atomic Cl adsorbed on fluorinated bixbyite Y2O3(111), with 3.1 bridging F per nm², coverage 0.52 per nm² by RPBE-D3//r²SCAN+rVV10 (remark: not checked against measurements; a self-trapped state could be lower; the gap nearly closes, so it's sensitive to the cell and method) -> adsorption energy (negative if bound) -2.10 eV, adsorption energy (against half a free Cl2 molecule) -0.81 eV
clean RuAl(110), surface Ru atom (bonded to H, 6 Al and 4 Ru; level with the adsorbate-free surface's top heavy atom) beside reacted SiH2I2 (split into SiH (on Ru), H (on Ru), I (on Ru) and I (on Al and Ru)), coverage 1.00 per nm² by PBEsol ΔSCF on r²SCAN+rVV10 geometries (remark: its lab check passed, but had no case like this; other products may be lower) -> core-level Ru 3d5/2 binding-energy shift (relative to the substrate's own line) -0.09 eV
a free-standing (010) film of 6 cation layers cut from antipolar orthorhombic (Pbca) ZrO2, indexed on a 10.1 × 5.3 × 5.1 Å cell, at -3% biaxial strain, bare by one-shot HSE06 on r²SCAN+rVV10 orbitals and geometries (remark: this method missed its lab check; the k-mesh can miss a band edge) -> ionisation energy (from the bulk band edge, mean of both faces) 8.73 eV
Ag [Fm-3m], Fe on Ag's site by RPBE (remark: a doubtful electronic state) -> local moment on the solute 3.1 μB, change in the total moment from the defect 3.1 μB
OH-terminated hexagonal La2O3(0001) at a coverage of 10.0 OH nm⁻², reaction HfCl4 → HfCl3* + Cl*, 1.20 nm² cell by ωB97M-V//r²SCAN+rVV10 (remark: r2SCAN+rVV10 missed its lab check on barriers; other bonds change too; the slab has a lower form; the surface has many forms, and lower ones may exist) -> transition-state energy (relative to the separated reactants) -3.27 eV
N at the Ir Σ11 (113) symmetric tilt GB with [1-10] tilt axis (fcc), one solute atom per 0.86 nm² by RPBE (remark: only its sign in r2SCAN was checked against measurements) -> Rice-Wang change in the work of separation per solute atom (negative if embrittling) (solute left where the cleavage finds it) -2.96 eV
breakdown of CHCC(C)CC already adsorbed on ruthenium (10-11) into CCCC* and CHC* by harmonic transition-state theory on r²SCAN+rVV10//rev-vdW-DF2 (remark: the same calculation in rev-vdW-DF2 missed its lab check on barriers) -> log10 of the forward rate constant in s⁻¹ (200 °C) 3.1, log10 of the forward rate constant in s⁻¹ (300 °C) 4.9, log10 of the forward rate constant in s⁻¹ (400 °C) 6.2, log10 of the backward rate constant in s⁻¹ (300 °C, per site at unit coverages) -0.5
a-InGaZnO4 obtained at a quenching rate of 3 K ps⁻¹, In atom (bonded to 6 O; 3.72 Å from the defect) at an O vacancy holding one H (charge +1; as H on metal; the missing O was bonded to 2 In and 1 Ga; nearest metals Ga at 1.9 Å, In at 2.0 Å, In at 2.4 Å, Ga at 3.3 Å and Zn at 3.4 Å) by DFT (r2SCAN) (remark: not checked against measurements; a learned potential made the glass; without the cell's charged background, about 0.2 eV higher per unit of positive charge; with the core hole its sign may differ) -> initial-state In 1s binding-energy shift (relative to its element's mean in the defect-free film) 0.07 eV, initial-state In 1s binding-energy shift (relative to the same atom without the defect) 0.06 eV
cubic BN (boron nitride) [F-43m], interstitial fluorine atom, charge +1, no free-carrier scattering by r²SCAN + T-matrix and Boltzmann transport (remark: this method missed its lab check on dopants that give free carriers; the defect's scattering is probably a little low) -> lattice thermal conductivity at 300 K (1e17 defects/cm³) 813 W/(m K), lattice thermal conductivity at 300 K (1e18 defects/cm³) 803 W/(m K), lattice thermal conductivity at 300 K (1e19 defects/cm³) 726 W/(m K), lattice thermal conductivity at 300 K (1e20 defects/cm³) 448 W/(m K), lattice thermal conductivity at 300 K (1e21 defects/cm³) 171 W/(m K)
HI(a) + Cl(a) → HCl(a) + I(a) on Mo(110) by RPBE//rev-vdW-DF2 (remark: not checked against measurements) -> reaction energy (each species adsorbed separately) -0.10 eV
rearranged, otherwise clean β-Ga2O3(010) slab with HF adsorbed at an areal density of 0.7 nm⁻², 1.37 nm² cell by r²SCAN+rVV10 (remark: a rebuilt layer, which a real surface needn't reach; from a provisional projection) -> mean H-O ICOHP (added H bonded to 1 O) -8.99 eV, mean H-O bond order ICOBI (added H bonded to 1 O) 0.69
RhAl [Pm-3m], randomly placed Cu atoms on Al sites, 6.1 per 100 lattice sites, or 12% of the Al sites by r²SCAN on PBEsol geometries -> density of states at the Fermi level 0.21 states/(eV atom)